{"compound": "rhombohedral Na₄La₃CeSe₈", "space_group": "R3̄m", "method": "r2SCAN+rVV10", "per-atom electron population of the occupied Se(4p) states": 4.8, "occupied Se 4p band centre relative to the VBM [eV]": -2.66}
{"compound": "monoclinic Nd₃IrO₇", "space_group": "P2₁/c", "method": "DFT-r2SCAN", "per-atom electron population of the occupied Nd(5d) states": 1.2, "occupied Nd 5d band centre relative to the VBM [eV]": -3.09, "per-atom electron population of the occupied Ir(5d) states": 6.4, "occupied Ir 5d band centre relative to the VBM [eV]": -4.15, "per-atom electron population of the occupied O(2p) states": 4.9, "occupied O 2p band centre relative to the VBM [eV]": -2.85}
{"compound": "CoMnFe(PO4)3", "space_group": "Pm", "method": "r2SCAN+U", "per-atom electron population of the occupied Co(3d) states": 6.8, "occupied Co 3d band centre relative to the VBM [eV]": -5.26, "per-atom electron population of the occupied Mn(3d) states": 4.9, "occupied Mn 3d band centre relative to the VBM [eV]": -3.55, "per-atom electron population of the occupied Fe(3d) states": 5.6, "occupied Fe 3d band centre relative to the VBM [eV]": -6.15}
{"compound": "orthorhombic TaWTe₄", "space_group": "Pmn2₁", "method": "r2SCAN+rVV10", "per-atom electron population of the occupied Te(5p) states": 4.1, "mean energy of the filled tellurium 5p states measured from the Fermi level [eV]": -3.09}
{"compound": "orthorhombic La₂Zn₃Si₆", "space_group": "Cmcm", "method": "DFT-r2SCAN", "per-atom electron population of the occupied Si(3p) states": 3.1, "mean energy of the filled silicon 3p states measured from the Fermi level [eV]": -3.36}
{"compound": "tetragonal Ag₂GaAlO₄", "space_group": "I4̄", "method": "DFT-r2SCAN", "per-atom electron population of the occupied Ag(4d) states": 9.9, "occupied Ag 4d band centre relative to the VBM [eV]": -1.74, "per-atom electron population of the occupied Ga(4s) states": 0.5, "occupied Ga 4s band centre relative to the VBM [eV]": -6.59, "per-atom electron population of the occupied Ga(4p) states": 0.8, "occupied Ga 4p band centre relative to the VBM [eV]": -4.39}
{"compound": "BaCu3S3", "space_group": "Pm-3n", "method": "DFT-r2SCAN", "per-atom electron population of the occupied Ba(5p) states": 6.0, "mean energy of the filled barium 5p states measured from the Fermi level [eV]": -14.10, "per-atom electron population of the occupied Cu(3d) states": 9.7, "mean energy of the filled copper 3d states measured from the Fermi level [eV]": -2.73, "per-atom electron population of the occupied S(3p) states": 5.1, "mean energy of the filled sulfur 3p states measured from the Fermi level [eV]": -4.15}
{"compound": "monoclinic Y₄SbAs₂P", "space_group": "P2/m", "method": "r2SCAN+rVV10", "per-atom electron population of the occupied Y(4d) states": 1.9, "per-atom electron population of the occupied Sb(5s) states": 1.5, "mean energy of the filled antimony 5s states measured from the Fermi level [eV]": -9.08, "per-atom electron population of the occupied Sb(5p) states": 3.8, "mean energy of the filled antimony 5p states measured from the Fermi level [eV]": -2.13, "per-atom electron population of the occupied As(4s) states": 1.5}
{"compound": "monoclinic Ca₂GaSi₂", "space_group": "C2/m", "method": "DFT-r2SCAN", "per-atom electron population of the occupied Ga(4s) states": 1.2, "mean energy of the filled gallium 4s states measured from the Fermi level [eV]": -7.48, "per-atom electron population of the occupied Ga(4p) states": 2.8, "mean energy of the filled gallium 4p states measured from the Fermi level [eV]": -3.18, "per-atom electron population of the occupied Si(3p) states": 3.4, "mean energy of the filled silicon 3p states measured from the Fermi level [eV]": -2.96}
{"compound": "orthorhombic MnAu₃Ga", "space_group": "Cmcm", "method": "DFT-r2SCAN", "per-atom electron population of the occupied Ga(4p) states": 2.7, "mean energy of the filled gallium 4p states measured from the Fermi level [eV]": -4.18}
{"compound": "tetragonal NbNi₅Zn₂", "space_group": "I4/mmm", "method": "DFT-r2SCAN", "per-atom electron population of the occupied Nb(4d) states": 4.4, "mean energy of the filled niobium 4d states measured from the Fermi level [eV]": -3.34, "per-atom electron population of the occupied Ni(3d) states": 8.9, "mean energy of the filled nickel 3d states measured from the Fermi level [eV]": -2.00, "per-atom electron population of the occupied Zn(3d) states": 10, "mean energy of the filled zinc 3d states measured from the Fermi level [eV]": -7.43}
{"compound": "cubic FeRuRhSn", "space_group": "F4̄3m", "method": "DFT-r2SCAN", "per-atom electron population of the occupied Sn(5s) states": 1.3, "mean energy of the filled tin 5s states measured from the Fermi level [eV]": -9.20, "per-atom electron population of the occupied Sn(5p) states": 2.8, "mean energy of the filled tin 5p states measured from the Fermi level [eV]": -4.76}